Computed values

1. low quartz (SiO2), (0001) surface, 5.5 Å thick: DFT (LDA) electron affinity 5.08 eV [measured: SiO2 (phase not stated): electron affinity = 0.9 eV]